Simulation summary

Crystal & Symmetry & Theory & Remark & Heat of formation [eV atom⁻¹] & measured \\
\hline
tetragonal SrMgZnN₂ & #107 & SevenNet-l3i5 (machine-learned potential) & - & -0.37 & - \\
cubic BeZn₃Se₄ & #215 & PET-OMAD-S+D3(BJ) (machine-learned potential) & - & -0.63 & - \\
orthorhombic ordered In₀.₄Al₀.₄Ga₀.₂Sb₀.₈As₀.₂ & #44 & BEEF-vdW & - & -0.15 & - \\
rhombohedral CaHgI₂ & #166 & DFT-PBEsol & - & -1.28 & - \\
tetragonal ordered Pt₂Ge₀.₅Si₀.₅ & #123 & DFT-PBEsol & - & -0.58 & - \\
monoclinic Ga₂Te₃ & #12 & DFT (r2SCAN) & doubtful: it includes the strain energy of another functional's geometry & -0.31 & Ga2Te3 (F-43m): formation enthalpy -193 kJ/mol (298 K, calorimetry) \\
tetragonal RbIr₂As₂ & #139 & hybrid DFT (HSE06) & - & -0.57 & - \\
monoclinic AgScSO₅ & #15 & MACE-MPA-0 (machine-learned potential) & - & -1.95 & - \\
orthorhombic Ru₂O₃ & #71 & hybrid DFT (HSE06) & - & -0.63 & - \\
orthorhombic ordered Ga₀.₅Al₀.₅As₀.₇₅Sb₀.₂₅ & #35 & MACE-MPA-0 (machine-learned potential) & - & -0.33 & - \\
orthorhombic Fe₃CoNi & #63 & PET-OMat-S (machine-learned potential) & - & 0.02 & - \\
Sr2ZnCdO2S2 & Cm & r2SCAN+D3(BJ) & doubtful: it includes the strain energy of another functional's geometry & -2.01 & - \\
trigonal CsInRuH₆ & #149 & DFT (r2SCAN) & - & -0.19 & - \\
trigonal ordered ScGa₀.₅Al₁.₅P₃ & #157 & r2SCAN+D3(BJ)-ATM & - & -0.77 & - \\
orthorhombic Mg₂HgO₃ & #47 & hybrid DFT (HSE06) & doubtful: it includes the strain energy of another functional's geometry & -1.75 & - \\
tetragonal ReAlSi & #129 & vdW-DF3-opt1 & doubtful: it includes the strain energy of another functional's geometry & -0.47 & - \\